Computed values

Q: What does vdW-DF3-opt2 give for monoclinic Si$_{5}$Ge$_{4}$Sn (space group C2)?
A: The calculated max. energy gap near E$_{F}$ is 0.419 eV and the calculated energy gap between occupied and unoccupied states is 0.419 eV.

Q: What does DFT-HSE06 give for MgCu2SiS2Se2 (space group Fmm2)?
A: The calculated max. energy gap near E$_{F}$ is 2.435 eV and the calculated energy gap between occupied and unoccupied states is 2.435 eV.

Q: What does DFT-r2SCAN give for $\mathrm{Mn_{Si}}$ in tetragonal silicon disulfide (1-in-8 replacement)?
A: The calculated max. energy gap near E$_{F}$ is 0.908 eV and the calculated energy gap between occupied and unoccupied states is 0.000 eV.

Q: What does HSE06+D3(BJ) give for neutral $\mathrm{V_{Se}}$ (site 2 of 3) in triclinic PdSe$_{6}$Br$_{2}$ (space group P$\bar{1}$) (periodic cell with 27 atoms)?
A: The calculated max. energy gap near E$_{F}$ is 1.403 eV and the calculated energy gap between occupied and unoccupied states is 1.403 eV.

In the lab, CuGaS2 (I-42d) shows a band gap of 2.5 eV (77 K, direct, A transition, E parallel c, wavelength derivative reflectivity).
Task: estimate the N12 result for chalcopyrite copper gallium sulfide.
Answer: calculated max. energy gap near E$_{F}$ 1.328 eV and calculated energy gap between occupied and unoccupied states 1.328 eV

Task: estimate the DFT-HSE06 result for Sn substituting for Ge (site 2 of 2) in Ge2Si5 (space group I-4m2) (12.5% Sn).
Answer: calculated max. energy gap near E$_{F}$ 0.853 eV and calculated energy gap between occupied and unoccupied states 0.853 eV

Q: What does HISS give for neutral $\mathrm{Cl_{i}}$ in trigonal MgH$_{6}$Cu$_{3}$O$_{6}$Cl$_{2}$ (space group P$\bar{3}$m1) (periodic cell with 36 atoms) (remark: doubtful)?
A: The calculated max. energy gap near E$_{F}$ is 4.327 eV.

Task: estimate the PBEsol+SOC result for orthorhombic La$_{2}$Te$_{3}$MoO$_{12}$ (space group Pnma).
Answer: calculated max. energy gap near E$_{F}$ 3.642 eV and calculated energy gap between occupied and unoccupied states 3.642 eV